Relaxed structures from a DFT study of the reaction Co(CO)3(NO) → Co(CO)2(NO)* + CO (neutral ligand's displacement) on hydroxylated α-Al2O3(0001), with 15.3 bridging OH per nm²

They can include metastable forms and reference structures, such as a clean host or a free molecule. Learned potentials proposed many of the starting structures, and made any amorphous part.

A slab (Al49C3CoH21NO88), relaxed in r2SCAN+rVV10 with the first 35 atoms held:
163
Lattice="12.5758 0 0 -6.2879 10.891 0 0 0 27.5" pbc="T T F"
Al 0.001 0 6
Al 8.085 1.556 6
Al 3.594 3.112 6
Al -0.897 4.668 6
Al 7.187 6.224 6
Al 2.696 7.78 6
Al -1.796 9.335 6
O 11.002 0.59 6.137
O 1.299 1.069 6.137
O 3.871 1.453 6.137
O 6.511 2.146 6.137
O 9.383 2.625 6.137
O -0.621 3.009 6.137
O 2.019 3.702 6.137
O 4.892 4.181 6.137
O 7.464 4.565 6.137
O -2.472 5.258 6.137
O 0.401 5.737 6.137
O 2.972 6.121 6.137
O 5.612 6.814 6.137
O -4.091 7.293 6.137
O -1.519 7.677 6.137
O 1.121 8.369 6.137
O 3.994 8.848 6.137
O 6.565 9.233 6.137
O -3.37 9.925 6.137
O -0.498 10.404 6.137
O 2.074 10.789 6.137
Al 5.391 1.038 7.002
Al 0.899 2.594 7.002
Al 8.984 4.149 7.002
Al 4.492 5.705 7.002
Al 0.001 7.261 7.002
Al -4.491 8.817 7.002
Al 3.594 10.373 7.002
Al 2.695 0.519 7.281
Al 10.78 2.075 7.281
Al 6.289 3.631 7.281
Al 1.797 5.187 7.281
Al -2.694 6.743 7.28
Al 5.39 8.299 7.281
Al 0.899 9.854 7.281
O 4.275 0.065 8.28
O 6.789 0.559 8.278
O 9.597 0.933 8.279
O -0.216 1.621 8.281
O 2.297 2.115 8.278
O 5.106 2.489 8.279
O 7.868 3.177 8.281
O 10.382 3.67 8.278
O 0.615 4.045 8.278
O 3.377 4.732 8.28
O 5.89 5.226 8.277
O 8.699 5.6 8.279
O -1.115 6.289 8.28
O 1.399 6.783 8.278
O 4.208 7.156 8.278
O 6.97 7.845 8.28
O -3.092 8.338 8.278
O -0.283 8.712 8.279
O 2.478 9.401 8.28
O 4.992 9.895 8.278
O -4.775 10.268 8.278
Al -0.897 4.667 9.149
Al 8.086 1.554 9.151
Al 3.595 3.11 9.15
Al 7.187 6.222 9.15
Al 2.697 7.778 9.151
Al -1.795 9.334 9.151
Al -6.286 10.89 9.152
Al 5.387 1.038 9.612
Al 0.896 2.593 9.611
Al 8.98 4.149 9.611
Al 4.489 5.705 9.61
Al -0.002 7.263 9.611
Al -4.494 8.818 9.611
Al 3.591 10.374 9.611
O 8.36 0.12 10.465
O 11.185 0.478 10.469
O 1.111 0.963 10.465
O 3.867 1.677 10.462
O 6.694 2.033 10.469
O 9.197 2.52 10.467
O -0.621 3.233 10.465
O 2.201 3.592 10.469
O 4.704 4.076 10.467
O 7.462 4.787 10.464
O -2.289 5.145 10.467
O 0.214 5.633 10.464
O 2.97 6.344 10.461
O 5.798 6.7 10.464
O 8.299 7.188 10.465
O -1.521 7.9 10.463
O 1.304 8.257 10.47
O 3.806 8.744 10.464
O 6.563 9.456 10.462
O -3.187 9.813 10.467
O -0.684 10.3 10.466
Al 2.695 0.517 11.389
Al 10.781 2.073 11.388
Al 6.288 3.628 11.388
Al 1.797 5.186 11.383
Al -2.695 6.741 11.385
Al 5.391 8.296 11.383
Al 0.9 9.852 11.388
Al 12.553 0.019 11.724
Al 8.063 1.576 11.723
Al 3.57 3.13 11.721
Al -0.921 4.687 11.717
Al 7.163 6.243 11.721
Al 2.676 7.8 11.722
Al -1.819 9.356 11.721
O 6.94 0.442 12.613
O 9.604 1.1 12.569
O -0.422 1.541 12.63
O 2.438 2 12.596
O 5.111 2.653 12.567
O 7.661 3.097 12.63
O -2.043 3.555 12.611
O 0.617 4.222 12.581
O 3.174 4.655 12.629
O 6.039 5.11 12.612
H 3.929 5.268 12.639
O 8.705 5.767 12.569
O -1.32 6.209 12.623
O 1.554 6.665 12.611
H -0.574 6.832 12.637
O 4.219 7.32 12.557
O 6.762 7.764 12.625
O -2.941 8.221 12.611
H 7.513 8.381 12.649
O -0.278 8.878 12.57
O 2.273 9.318 12.633
O 5.138 9.777 12.607
O -4.769 10.432 12.567
O -2.222 10.875 12.628
H 4.814 0.605 12.653
H 0.334 2.152 12.654
H 8.413 3.712 12.652
H 3.028 9.931 12.654
H 7.343 0.155 13.436
H 2.793 1.742 13.449
H -1.637 3.265 13.432
H 6.439 4.824 13.436
H 1.966 6.369 13.428
H -2.542 7.938 13.437
H 5.52 9.491 13.441
H 9.771 1.361 13.474
H 5.278 2.897 13.476
H 0.748 4.557 13.469
H 8.867 6.037 13.472
H 4.417 7.568 13.459
H -0.127 9.158 13.473
H -4.595 10.678 13.475
O -0.368 7.2 15.337
O 2.635 3.097 15.436
N 0.56 6.596 15.642
C 2.346 4.173 15.678
O 4.381 7.313 15.688
C 3.421 6.721 15.871
Co 1.912 5.838 16.185
C 1.93 5.643 17.953
O 1.932 5.538 19.089

A slab (Al49C3CoH21NO88), relaxed in r2SCAN+rVV10 with the first 35 atoms held:
163
Lattice="12.5758 0 0 -6.2879 10.891 0 0 0 27.5" pbc="T T F"
Al 0.001 0 6
Al 8.085 1.556 6
Al 3.594 3.112 6
Al -0.897 4.668 6
Al 7.187 6.224 6
Al 2.696 7.78 6
Al -1.796 9.335 6
O 11.002 0.59 6.137
O 1.299 1.069 6.137
O 3.871 1.453 6.137
O 6.511 2.146 6.137
O 9.383 2.625 6.137
O -0.621 3.009 6.137
O 2.019 3.702 6.137
O 4.892 4.181 6.137
O 7.464 4.565 6.137
O -2.472 5.258 6.137
O 0.401 5.737 6.137
O 2.972 6.121 6.137
O 5.612 6.814 6.137
O -4.091 7.293 6.137
O -1.519 7.677 6.137
O 1.121 8.369 6.137
O 3.994 8.848 6.137
O 6.565 9.233 6.137
O -3.37 9.925 6.137
O -0.498 10.404 6.137
O 2.074 10.789 6.137
Al 5.391 1.038 7.002
Al 0.899 2.594 7.002
Al 8.984 4.149 7.002
Al 4.492 5.705 7.002
Al 0.001 7.261 7.002
Al -4.491 8.817 7.002
Al 3.594 10.373 7.002
Al 2.695 0.519 7.281
Al 10.78 2.075 7.281
Al 6.289 3.631 7.281
Al 1.797 5.187 7.28
Al -2.694 6.743 7.281
Al 5.39 8.298 7.28
Al 0.899 9.854 7.281
O 4.275 0.065 8.281
O 6.789 0.559 8.278
O 9.597 0.933 8.279
O -0.216 1.621 8.28
O 2.297 2.115 8.278
O 5.106 2.489 8.279
O 7.868 3.177 8.28
O 10.381 3.671 8.277
O 0.615 4.045 8.279
O 3.377 4.733 8.28
O 5.89 5.226 8.277
O 8.699 5.601 8.278
O -1.115 6.289 8.28
O 1.399 6.783 8.277
O 4.208 7.156 8.278
O 6.97 7.845 8.28
O -3.092 8.339 8.278
O -0.283 8.712 8.279
O 2.479 9.4 8.28
O 4.992 9.894 8.278
O -4.775 10.268 8.279
Al -0.897 4.666 9.15
Al 2.696 7.777 9.149
Al 8.086 1.555 9.151
Al 3.594 3.111 9.151
Al 7.188 6.222 9.15
Al -1.795 9.334 9.151
Al -6.287 10.89 9.151
Al 5.387 1.039 9.612
Al 0.895 2.594 9.612
Al 8.98 4.15 9.611
Al 4.489 5.706 9.61
Al -0.003 7.262 9.611
Al -4.493 8.817 9.611
Al 3.59 10.374 9.611
O 8.36 0.121 10.464
O 11.185 0.478 10.468
O 1.112 0.964 10.466
O 3.868 1.676 10.464
O 6.693 2.034 10.469
O 9.196 2.52 10.466
O -0.624 3.232 10.462
O 2.202 3.589 10.469
O 4.704 4.076 10.466
O 7.461 4.788 10.462
O -2.289 5.146 10.466
O 0.214 5.633 10.465
O 2.97 6.344 10.462
O 5.798 6.702 10.464
O 8.299 7.188 10.466
O -1.521 7.901 10.463
O 1.304 8.257 10.468
O 3.807 8.743 10.465
O 6.564 9.456 10.463
O -3.187 9.813 10.469
O -0.685 10.3 10.466
Al 2.695 0.517 11.387
Al 10.78 2.073 11.389
Al 6.288 3.629 11.388
Al 1.795 5.185 11.386
Al -2.693 6.741 11.387
Al 5.393 8.297 11.382
Al 0.899 9.853 11.386
Al 12.553 0.021 11.722
Al 8.062 1.577 11.723
Al 3.571 3.13 11.723
Al -0.922 4.687 11.72
Al 7.166 6.243 11.721
Al 2.673 7.8 11.719
Al -1.819 9.355 11.722
O 6.938 0.442 12.61
O 9.602 1.098 12.569
O -0.424 1.541 12.629
O 2.447 1.998 12.613
O 5.111 2.659 12.572
O 7.661 3.098 12.627
O -2.046 3.555 12.608
H 8.413 3.714 12.649
O 0.619 4.213 12.566
O 3.173 4.656 12.628
O 6.038 5.114 12.604
H 3.93 5.266 12.627
O 8.706 5.766 12.565
O -1.321 6.208 12.627
O 1.557 6.666 12.615
O 4.218 7.317 12.557
O 6.761 7.763 12.63
O -2.942 8.222 12.611
O -0.278 8.878 12.57
O 2.272 9.319 12.627
O 5.139 9.777 12.606
H 3.024 9.935 12.65
O -4.77 10.434 12.569
O -2.219 10.877 12.629
H 4.821 0.602 12.651
H 0.327 2.158 12.654
H -0.569 6.823 12.654
H 7.514 8.379 12.654
H 7.336 0.162 13.438
H 2.851 1.709 13.435
H -1.655 3.28 13.441
H 6.418 4.825 13.437
H 1.991 6.377 13.422
H -2.543 7.932 13.435
H 5.527 9.496 13.438
H 9.772 1.357 13.475
H 5.27 2.931 13.476
H 0.749 4.493 13.472
H 8.875 6.017 13.473
H 4.415 7.539 13.466
H -0.117 9.151 13.473
H -4.604 10.698 13.473
O 4.834 4.496 15.373
O 3.415 9.228 15.439
O 0.367 5.374 15.626
C 4.091 5.313 15.66
N 3.219 8.13 15.72
C 1.38 5.853 15.849
Co 2.964 6.585 16.211
C 3.075 6.386 17.975
O 3.147 6.273 19.108

A slab (Al49C3CoH21NO88), relaxed in r2SCAN+rVV10 with the first 35 atoms held:
163
Lattice="12.5758 0 0 -6.2879 10.891 0 0 0 27.5" pbc="T T F"
Al 0.001 0 6
Al 8.085 1.556 6
Al 3.594 3.112 6
Al -0.897 4.668 6
Al 7.187 6.224 6
Al 2.696 7.78 6
Al -1.796 9.335 6
O 11.002 0.59 6.137
O 1.299 1.069 6.137
O 3.871 1.453 6.137
O 6.511 2.146 6.137
O 9.383 2.625 6.137
O -0.621 3.009 6.137
O 2.019 3.702 6.137
O 4.892 4.181 6.137
O 7.464 4.565 6.137
O -2.472 5.258 6.137
O 0.401 5.737 6.137
O 2.972 6.121 6.137
O 5.612 6.814 6.137
O -4.091 7.293 6.137
O -1.519 7.677 6.137
O 1.121 8.369 6.137
O 3.994 8.848 6.137
O 6.565 9.233 6.137
O -3.37 9.925 6.137
O -0.498 10.404 6.137
O 2.074 10.789 6.137
Al 5.391 1.038 7.002
Al 0.899 2.594 7.002
Al 8.984 4.149 7.002
Al 4.492 5.705 7.002
Al 0.001 7.261 7.002
Al -4.491 8.817 7.002
Al 3.594 10.373 7.002
Al 2.695 0.519 7.281
Al 10.781 2.075 7.28
Al 6.287 3.632 7.281
Al 1.798 5.187 7.281
Al -2.694 6.742 7.28
Al 5.39 8.298 7.281
Al 0.899 9.853 7.28
O 4.275 0.064 8.28
O 6.788 0.559 8.281
O 9.595 0.932 8.28
O -0.215 1.62 8.28
O 2.3 2.114 8.28
O 5.105 2.488 8.28
O 7.868 3.178 8.279
O 10.383 3.67 8.276
O 0.618 4.043 8.278
O 3.376 4.734 8.28
O 5.89 5.228 8.276
O 8.701 5.601 8.277
O -1.113 6.287 8.281
O 1.399 6.784 8.278
O 4.207 7.159 8.278
O 6.972 7.845 8.28
O -3.092 8.337 8.276
O -0.284 8.713 8.28
O 2.476 9.403 8.284
O 4.99 9.894 8.278
O -4.775 10.267 8.279
Al 8.083 1.559 9.146
Al -0.893 4.662 9.149
Al -1.797 9.333 9.146
Al 3.595 3.115 9.157
Al 7.187 6.222 9.153
Al 2.696 7.778 9.154
Al -6.287 10.888 9.151
Al 5.388 1.041 9.608
Al 0.903 2.59 9.613
Al 8.982 4.153 9.608
Al 4.49 5.71 9.614
Al 0 7.256 9.61
Al -4.498 8.814 9.61
Al 3.587 10.375 9.613
O 8.35 0.128 10.472
O 11.184 0.478 10.466
O 1.116 0.961 10.468
O 3.877 1.662 10.472
O 6.69 2.044 10.472
O 9.204 2.52 10.457
O -0.616 3.229 10.462
O 2.211 3.579 10.47
O 4.704 4.077 10.461
O 7.466 4.797 10.455
O -2.282 5.138 10.465
O 0.221 5.628 10.466
O 2.969 6.349 10.462
O 5.798 6.71 10.461
O 8.302 7.187 10.466
O -1.523 7.89 10.462
O 1.299 8.259 10.469
O 3.799 8.748 10.47
O 6.562 9.457 10.463
O -3.19 9.805 10.467
O -0.693 10.299 10.471
Al 2.699 0.511 11.389
Al 10.786 2.071 11.386
Al 6.292 3.666 11.394
Al 1.812 5.178 11.385
Al -2.694 6.721 11.387
Al 5.386 8.3 11.391
Al 0.888 9.856 11.377
Al 12.556 0.018 11.722
Al 8.076 1.599 11.706
Al 3.603 3.114 11.734
Al -0.909 4.679 11.719
Al 7.171 6.257 11.728
Al 2.665 7.812 11.73
Al -1.837 9.314 11.713
O 6.873 0.51 12.606
O 9.593 1.098 12.57
O -0.423 1.538 12.624
O 2.477 1.982 12.615
O 5.142 2.777 12.641
O 7.679 3.115 12.607
O -2.035 3.549 12.608
H 8.423 3.738 12.642
O 0.631 4.205 12.572
O 3.18 4.648 12.613
O 6.023 5.146 12.572
H 3.944 5.25 12.635
O 8.709 5.753 12.56
O -1.313 6.198 12.627
O 1.553 6.666 12.618
H -0.557 6.808 12.645
O 4.207 7.339 12.564
O 6.762 7.775 12.629
O -2.951 8.192 12.608
O -0.28 8.892 12.56
O 2.243 9.348 12.623
O 5.134 9.786 12.603
O -4.767 10.432 12.571
H 4.889 0.4 12.673
H 0.323 2.161 12.654
H 7.507 8.399 12.655
H 2.999 9.961 12.653
O -2.239 10.817 12.651
H 5.578 1.94 12.83
H 2.882 1.73 13.449
H -1.641 3.267 13.437
H 6.263 4.8 13.433
H 1.967 6.38 13.436
H -2.567 7.916 13.443
H 5.501 9.502 13.443
H 7.215 0.244 13.465
H 9.754 1.372 13.473
H 0.775 4.499 13.471
H 8.873 5.984 13.474
H 4.412 7.504 13.483
H -0.094 9.079 13.479
H -4.606 10.703 13.474
O 4.566 5.317 15.329
O 5.519 0.858 15.385
O 0.742 2.446 15.388
C 4.126 4.302 15.603
C 4.689 1.595 15.65
N 1.857 2.534 15.668
Co 3.414 2.752 16.129
C 3.647 2.809 17.891
O 3.775 2.851 19.025

A slab (Al49C3CoH21NO88), relaxed in r2SCAN+rVV10 with the first 35 atoms held:
163
Lattice="12.5758 0 0 -6.2879 10.891 0 0 0 27.5" pbc="T T F"
Al 0.001 0 6
Al 8.085 1.556 6
Al 3.594 3.112 6
Al -0.897 4.668 6
Al 7.187 6.224 6
Al 2.696 7.78 6
Al -1.796 9.335 6
O 11.002 0.59 6.137
O 1.299 1.069 6.137
O 3.871 1.453 6.137
O 6.511 2.146 6.137
O 9.383 2.625 6.137
O -0.621 3.009 6.137
O 2.019 3.702 6.137
O 4.892 4.181 6.137
O 7.464 4.565 6.137
O -2.472 5.258 6.137
O 0.401 5.737 6.137
O 2.972 6.121 6.137
O 5.612 6.814 6.137
O -4.091 7.293 6.137
O -1.519 7.677 6.137
O 1.121 8.369 6.137
O 3.994 8.848 6.137
O 6.565 9.233 6.137
O -3.37 9.925 6.137
O -0.498 10.404 6.137
O 2.074 10.788 6.137
Al 5.39 1.038 7.002
Al 0.899 2.594 7.002
Al 8.984 4.149 7.002
Al 4.492 5.705 7.002
Al 0.001 7.261 7.002
Al -4.49 8.817 7.002
Al 3.594 10.373 7.002
Al 2.695 0.519 7.281
Al 10.78 2.075 7.281
Al 6.289 3.631 7.281
Al 1.797 5.187 7.28
Al -2.694 6.743 7.281
Al 5.39 8.299 7.281
Al 0.899 9.854 7.281
O 4.275 0.066 8.281
O 6.789 0.559 8.278
O 9.597 0.933 8.279
O -0.216 1.621 8.281
O 2.297 2.115 8.278
O 5.106 2.489 8.279
O 7.868 3.177 8.281
O 10.382 3.671 8.278
O 0.615 4.045 8.279
O 3.377 4.733 8.28
O 5.891 5.227 8.278
O 8.699 5.601 8.279
O -1.114 6.289 8.279
O 1.399 6.783 8.278
O 4.208 7.156 8.279
O 6.97 7.845 8.281
O -3.093 8.339 8.278
O -0.283 8.712 8.279
O 2.479 9.401 8.281
O 4.992 9.894 8.278
O -4.775 10.268 8.279
Al 3.595 3.11 9.15
Al 8.086 1.555 9.152
Al -0.897 4.667 9.15
Al 7.188 6.222 9.151
Al 2.696 7.778 9.15
Al -1.796 9.334 9.152
Al -6.287 10.889 9.151
Al 5.388 1.037 9.612
Al 0.895 2.593 9.611
Al 8.98 4.149 9.612
Al 4.49 5.706 9.61
Al -0.003 7.263 9.611
Al -4.494 8.818 9.612
Al 3.59 10.374 9.612
O 8.359 0.12 10.464
O 11.186 0.478 10.467
O 1.113 0.965 10.467
O 3.869 1.677 10.464
O 6.693 2.033 10.469
O 9.195 2.518 10.465
O -0.622 3.233 10.462
O 2.203 3.588 10.467
O 4.706 4.076 10.465
O 7.462 4.789 10.464
O -2.288 5.147 10.467
O 0.213 5.634 10.464
O 2.972 6.345 10.461
O 5.796 6.702 10.469
O 8.298 7.188 10.467
O -1.523 7.898 10.463
O 1.306 8.256 10.468
O 3.808 8.744 10.467
O 6.564 9.457 10.464
O -3.187 9.813 10.469
O -0.685 10.298 10.466
Al 2.696 0.518 11.386
Al 10.779 2.074 11.388
Al 6.29 3.629 11.387
Al 1.796 5.185 11.377
Al -2.694 6.74 11.388
Al 5.392 8.298 11.387
Al 0.899 9.853 11.389
Al 12.554 0.023 11.722
Al 8.062 1.575 11.725
Al 3.571 3.131 11.72
Al -0.92 4.685 11.721
Al 7.164 6.244 11.723
Al 2.673 7.801 11.721
Al -1.818 9.354 11.724
O 6.934 0.444 12.607
H 4.828 0.595 12.648
O 9.604 1.099 12.569
O -0.425 1.543 12.627
O 2.454 2 12.621
O 5.112 2.659 12.57
O 7.661 3.098 12.628
O -2.054 3.557 12.596
H 8.417 3.71 12.647
O 0.624 4.212 12.566
O 3.173 4.66 12.617
O 6.039 5.112 12.611
H 3.93 5.27 12.632
O 8.705 5.769 12.57
O -1.318 6.205 12.634
O 1.555 6.663 12.615
H -0.569 6.826 12.643
O 4.214 7.324 12.571
O 6.764 7.766 12.629
O -2.939 8.221 12.614
O -0.274 8.875 12.558
O 2.271 9.32 12.63
O 5.143 9.779 12.611
O -4.768 10.437 12.569
O -2.218 10.877 12.628
H 0.323 2.163 12.656
H 7.516 8.381 12.65
H 3.021 9.938 12.652
H 7.312 0.157 13.442
H 2.877 1.695 13.427
H -1.701 3.278 13.443
H 6.436 4.824 13.436
H 1.988 6.348 13.413
H -2.539 7.94 13.44
H 5.544 9.495 13.436
H 9.78 1.347 13.476
H 5.278 2.92 13.475
H 0.79 4.507 13.463
H 8.867 6.038 13.474
H 4.378 7.601 13.472
H -0.097 9.078 13.475
H -4.604 10.703 13.473
O 0.013 7.612 15.388
O 3.684 4.15 15.484
O -1.068 3.172 15.576
C 0.452 6.592 15.647
N 2.626 4.536 15.703
C -0.214 3.901 15.79
Co 1.123 5.014 16.165
C 0.994 5.169 17.931
O 0.924 5.259 19.066

A slab (Al49C2CoH21NO87), relaxed in r2SCAN+rVV10 with the first 35 atoms held:
161
Lattice="12.5758 0 0 -6.2879 10.891 0 0 0 27.5" pbc="T T F"
Al 0.001 0 6
Al 8.085 1.556 6
Al 3.594 3.112 6
Al -0.897 4.668 6
Al 7.187 6.224 6
Al 2.696 7.78 6
Al -1.796 9.335 6
O 11.002 0.59 6.137
O 1.299 1.069 6.137
O 3.871 1.453 6.137
O 6.511 2.146 6.137
O 9.383 2.625 6.137
O -0.621 3.009 6.137
O 2.019 3.702 6.137
O 4.892 4.181 6.137
O 7.464 4.565 6.137
O -2.472 5.258 6.137
O 0.401 5.737 6.137
O 2.972 6.121 6.137
O 5.612 6.814 6.137
O -4.091 7.293 6.137
O -1.519 7.677 6.137
O 1.121 8.369 6.137
O 3.994 8.848 6.137
O 6.565 9.233 6.137
O -3.37 9.925 6.137
O -0.498 10.404 6.137
O 2.074 10.789 6.137
Al 5.391 1.038 7.002
Al 0.899 2.594 7.002
Al 8.984 4.149 7.002
Al 4.492 5.705 7.002
Al 0.001 7.261 7.002
Al -4.491 8.817 7.002
Al 3.594 10.373 7.002
Al 2.695 0.518 7.282
Al 10.78 2.074 7.281
Al 6.29 3.631 7.28
Al 1.797 5.187 7.28
Al -2.695 6.743 7.28
Al 5.391 8.299 7.282
Al 0.899 9.855 7.28
O 4.275 0.066 8.28
O 6.789 0.558 8.276
O 9.599 0.932 8.278
O -0.215 1.622 8.281
O 2.297 2.119 8.283
O 5.107 2.491 8.28
O 7.87 3.177 8.278
O 10.383 3.67 8.276
O 0.618 4.044 8.282
O 3.377 4.732 8.284
O 5.889 5.225 8.28
O 8.699 5.6 8.277
O -1.115 6.289 8.276
O 1.401 6.782 8.277
O 4.206 7.154 8.281
O 6.969 7.844 8.28
O -3.093 8.339 8.277
O -0.284 8.712 8.278
O 2.479 9.4 8.278
O 4.993 9.894 8.278
O -4.775 10.269 8.279
Al 3.597 3.11 9.149
Al -0.899 4.667 9.147
Al 0.001 -0.001 9.153
Al 8.087 1.553 9.15
Al 7.189 6.222 9.152
Al 2.694 7.78 9.15
Al -1.797 9.335 9.151
Al 5.391 1.036 9.61
Al 0.897 2.596 9.616
Al 8.981 4.147 9.611
Al 4.491 5.706 9.61
Al -0.006 7.267 9.607
Al -4.495 8.817 9.612
Al 3.593 10.372 9.613
O 8.361 0.118 10.462
O 11.188 0.477 10.467
O 1.115 0.967 10.468
O 3.864 1.676 10.456
O 6.701 2.032 10.457
O 9.201 2.518 10.464
O -0.623 3.233 10.463
O 2.21 3.6 10.491
O 4.699 4.079 10.481
O 7.461 4.787 10.46
O -2.291 5.145 10.464
O 0.205 5.633 10.452
O 2.972 6.33 10.475
O 5.795 6.7 10.468
O 8.297 7.186 10.465
O -1.523 7.9 10.461
O 1.308 8.256 10.459
O 3.808 8.737 10.463
O 6.564 9.457 10.464
O -3.188 9.813 10.466
O -0.684 10.298 10.465
Al 2.695 0.513 11.39
Al 10.782 2.071 11.392
Al 6.302 3.627 11.384
Al 1.769 5.197 11.371
Al -2.696 6.74 11.389
Al 5.394 8.296 11.391
Al 0.901 9.85 11.388
Al 12.553 0.019 11.726
Al 8.068 1.572 11.721
Al 3.59 3.11 11.718
Al -0.929 4.685 11.717
Al 7.164 6.242 11.726
Al 2.677 7.8 11.722
Al -1.819 9.352 11.723
O 5.135 2.635 12.534
O 6.938 0.443 12.607
H 4.827 0.592 12.636
O 9.606 1.097 12.566
O -0.423 1.541 12.626
O 2.456 2.008 12.612
O 7.663 3.093 12.62
O -2.045 3.554 12.609
O 0.624 4.227 12.559
O 6.035 5.107 12.602
H 3.982 5.281 12.613
O 8.705 5.764 12.564
O -1.322 6.208 12.62
O 1.534 6.665 12.571
H -0.573 6.828 12.637
O 4.215 7.317 12.568
O 6.762 7.763 12.625
O -2.948 8.223 12.605
O -0.277 8.877 12.565
O 2.269 9.316 12.624
O 5.136 9.777 12.604
O -4.768 10.441 12.57
O -2.22 10.876 12.622
H 0.329 2.155 12.659
H 8.416 3.708 12.658
O 3.228 4.658 12.695
H 7.515 8.376 12.655
H 3.022 9.931 12.658
H 7.317 0.167 13.444
H -1.669 3.28 13.449
H 6.395 4.826 13.446
H -2.576 7.946 13.445
H 9.775 1.335 13.477
H 2.825 1.729 13.454
H 5.384 2.732 13.452
H 0.745 4.5 13.471
H 8.874 5.993 13.478
H 1.81 6.431 13.463
H 4.37 7.583 13.475
H -0.106 9.119 13.475
H 5.499 9.508 13.452
H -4.605 10.681 13.481
Co 3.018 4.536 14.764
N 1.801 3.605 15.322
C 4.606 4.023 15.293
C 3.075 6.2 15.325
O 5.622 3.715 15.738
O 3.161 7.228 15.836
O 1.032 2.978 15.929

A slab (Al49C2CoH21NO87, net moment 2 μB), relaxed in r2SCAN+rVV10 with the first 35 atoms held:
161
Lattice="12.5758 0 0 -6.2879 10.891 0 0 0 27.5" pbc="T T F"
Al 0.001 0 6
Al 8.085 1.556 6
Al 3.594 3.112 6
Al -0.897 4.668 6
Al 7.187 6.224 6
Al 2.696 7.78 6
Al -1.796 9.335 6
O 11.002 0.59 6.137
O 1.299 1.069 6.137
O 3.871 1.453 6.137
O 6.511 2.146 6.137
O 9.383 2.625 6.137
O -0.621 3.009 6.137
O 2.019 3.702 6.137
O 4.892 4.181 6.137
O 7.464 4.565 6.137
O -2.472 5.258 6.137
O 0.401 5.737 6.137
O 2.972 6.121 6.137
O 5.612 6.814 6.137
O -4.091 7.293 6.137
O -1.519 7.677 6.137
O 1.121 8.369 6.137
O 3.994 8.848 6.137
O 6.565 9.233 6.137
O -3.37 9.925 6.137
O -0.498 10.404 6.137
O 2.074 10.789 6.137
Al 5.391 1.038 7.002
Al 0.899 2.594 7.002
Al 8.984 4.149 7.002
Al 4.492 5.705 7.002
Al 0.001 7.261 7.002
Al -4.491 8.817 7.002
Al 3.594 10.373 7.002
Al 2.695 0.518 7.281
Al 10.78 2.075 7.281
Al 6.29 3.631 7.28
Al 1.796 5.188 7.28
Al -2.694 6.743 7.28
Al 5.39 8.299 7.282
Al 0.899 9.854 7.281
O 4.276 0.067 8.28
O 6.789 0.559 8.277
O 9.599 0.932 8.278
O -0.214 1.621 8.28
O 2.298 2.118 8.281
O 5.107 2.49 8.279
O 7.869 3.176 8.279
O 10.381 3.67 8.275
O 0.618 4.044 8.281
O 3.377 4.733 8.282
O 5.888 5.225 8.279
O 8.698 5.6 8.276
O -1.115 6.29 8.276
O 1.401 6.782 8.278
O 4.205 7.154 8.282
O 6.969 7.845 8.279
O -3.093 8.339 8.277
O -0.283 8.712 8.278
O 2.479 9.4 8.28
O 4.992 9.893 8.279
O -4.775 10.269 8.279
Al 3.597 3.111 9.142
Al -0.901 4.667 9.148
Al 8.088 1.554 9.152
Al 7.189 6.222 9.151
Al 2.694 7.781 9.154
Al -1.797 9.334 9.152
Al -6.287 10.89 9.153
Al 5.393 1.034 9.61
Al 0.895 2.596 9.615
Al 8.981 4.148 9.611
Al 4.491 5.708 9.609
Al -0.006 7.267 9.608
Al -4.494 8.817 9.612
Al 3.592 10.372 9.614
O 8.361 0.118 10.464
O 11.188 0.477 10.467
O 1.116 0.969 10.469
O 3.868 1.674 10.459
O 6.697 2.033 10.464
O 9.198 2.518 10.465
O -0.627 3.232 10.457
O 2.213 3.596 10.484
O 4.702 4.077 10.476
O 7.462 4.788 10.459
O -2.29 5.145 10.463
O 0.206 5.633 10.45
O 2.971 6.328 10.48
O 5.796 6.702 10.464
O 8.299 7.186 10.462
O -1.523 7.901 10.461
O 1.308 8.254 10.465
O 3.808 8.737 10.467
O 6.565 9.458 10.463
O -3.187 9.814 10.466
O -0.683 10.298 10.466
Al 2.694 0.512 11.387
Al 10.781 2.073 11.393
Al 6.303 3.628 11.388
Al 1.763 5.192 11.373
Al -2.694 6.739 11.39
Al 5.396 8.297 11.39
Al 0.901 9.85 11.392
Al 12.553 0.021 11.727
Al 8.066 1.573 11.725
Al 3.591 3.105 11.701
Al -0.925 4.684 11.721
Al 7.169 6.245 11.721
Al 2.679 7.798 11.73
Al -1.818 9.352 11.723
O 0.63 4.219 12.539
O 6.936 0.443 12.605
H 4.829 0.593 12.645
O 9.606 1.097 12.568
O -0.424 1.543 12.625
O 2.466 2.015 12.628
O 5.126 2.649 12.557
O 7.664 3.097 12.623
O -2.046 3.556 12.607
O 6.032 5.113 12.589
H 3.986 5.286 12.572
O 8.705 5.765 12.564
O -1.323 6.209 12.617
O 1.54 6.662 12.582
H -0.574 6.828 12.641
O 4.219 7.315 12.57
O 6.764 7.764 12.62
O -2.949 8.224 12.603
O -0.278 8.878 12.569
O 2.271 9.315 12.629
O 5.14 9.776 12.607
O -4.766 10.446 12.569
O -2.219 10.879 12.622
H 0.323 2.163 12.658
H 8.415 3.712 12.656
O 3.235 4.662 12.683
H 7.519 8.375 12.654
H 3.022 9.932 12.66
H 7.305 0.174 13.45
H 2.869 1.686 13.437
H -2.585 7.951 13.448
H 9.778 1.338 13.478
H 5.308 2.857 13.475
H -1.679 3.295 13.455
H 0.783 4.43 13.471
H 6.364 4.853 13.451
H 8.873 5.994 13.478
H 1.755 6.445 13.492
H 4.393 7.569 13.477
H -0.116 9.126 13.479
H 5.508 9.502 13.45
H -4.603 10.676 13.483
Co 3.295 4.356 14.701
N 1.592 4.546 15.203
C 4.444 5.565 15.272
O 5.163 6.355 15.702
C 3.825 3.06 15.807
O 0.84 4.516 16.119
O 4.115 2.304 16.62
